Calculated properties

compound & space group & system & theory & remark & formation energy [eV/atom] \\
\hline
ordered In$_{0.5}$Ga$_{0.5}$Se & P$\bar{6}$m2, hexagonal & - & PBE+D3(BJ) & - & -0.5 \\
MgAl$_4$HfN$_6$ & Cm, monoclinic & - & PET-OMAD-S (machine-learned potential) & - & -1.4 \\
Gd$_3$Au$_2$HgGa$_8$ & Immm, orthorhombic & - & PBE+U & - & -0.5 \\
PbCdS$_2$ & P4/mmm, tetragonal & - & rVV10 & - & -0.6 \\
BaTaNb$_2$O$_6$ & Cm, monoclinic & - & DFT-PBE & - & -2.3 \\
Mg2ZnCl6 & C2/m & - & PET-OMAD-S+D3(BJ) (machine-learned potential) & - & -1.7 \\
CuZnSn$_2$O$_6$ & R3, rhombohedral & - & DFT (r2SCAN) & - & -1.5 \\
TaVMo & P3m1, trigonal & - & PW91 & - & -0.1 \\
MgGeO$_2$ & P4/nmm, tetragonal & - & SevenNet-l3i5 (machine-learned potential) & doubtful: it includes the strain energy of another functional's geometry & -1.6 \\
Nb$_6$CN$_2$ & P$\bar{3}$m1, trigonal & - & MACE-MPA-0 (machine-learned potential) & - & -0.7 \\
Ca2TiSnO6 & P4/mmm & - & SevenNet-l3i5+D3(BJ) (machine-learned potential) & - & -2.7 \\
K$_5$Sr$_2$Bi$_3$ & I4/mmm, tetragonal & - & MACE-MPA-0 (machine-learned potential) & - & -0.5 \\
Ga$_4$NPAs$_2$ & Pmm2, orthorhombic & - & PBE+D3(BJ) & - & 0.2 \\
ordered Cs$_{0.5}$Rb$_{0.5}$Au & P4/mmm, tetragonal & - & PBEsol+D3(BJ) & doubtful: it includes the strain energy of another functional's geometry & 0.0 \\
ordered WS$_{0.75}$Se$_{1.25}$ & P3m1, trigonal & P3m1 site ordering, fraction of unlike pairs = 30% & DFT (r2SCAN) & doubtful: it includes the strain energy of another functional's geometry & -0.7 \\
IrPtCu$_9$Al & Imm2, orthorhombic & - & DFT (LDA) & - & -0.1 \\
ordered LiMnP$_{0.5}$As$_{0.5}$ & P4mm, tetragonal & - & MACE-MPA-0 (machine-learned potential) & - & -0.6 \\
PdFeGaAl & P4mm, tetragonal & - & DFT-PBE & doubtful: it includes the strain energy of another functional's geometry & -0.5 \\
BaPbRu$_2$O$_6$ & P4/nbm, tetragonal & - & DFT-PBEsol & - & -1.4 \\
CdZn$_2$S$_3$ & P3m1, trigonal & - & DFT-PBEsol & - & -0.7 \\
ScGaAlN3 & P3m1 & - & DFT-PBEsol & - & -1.2 \\
Hf$_4$C$_3$N & Pm$\bar{3}$m, cubic & - & PET-MAD-S 1.6 (machine-learned potential) & - & -1.4 \\
LiInSnO$_4$ & Pmc2$_1$, orthorhombic & - & DFT (r2SCAN) & - & -1.9 \\
InPS3 & Immm & - & PET-OMat-S (machine-learned potential) & - & -0.3 \\
La$_2$YSc$_3$O$_9$ & P$\bar{3}$m1, trigonal & - & vdW-DF-C09 & doubtful: it includes the strain energy of another functional's geometry & -3.6 \\
NaSrNbBiO6 & F-43m & - & MACE-MPA-0 (machine-learned potential) & - & -2.2 \\
CaMg4Hf & P-6m2 & - & MACE-MPA-0 (machine-learned potential) & - & 0.1 \\
ZnHgSe2 & P-4m2 & - & DFT (LDA) & - & -0.4 \\
MoCu5 & Cm & - & PET-OMat-S (machine-learned potential) & - & 0.2 \\
C2Si & Imm2 & - & DFT (r2SCAN) & - & 0.1 \\
W3ReS7Te & P3m1 & - & rVV10 & - & -0.7 \\
Cd$_2$MnO$_4$ & Fmmm, orthorhombic & - & DFT-PBE & doubtful: it includes the strain energy of another functional's geometry & -1.2 \\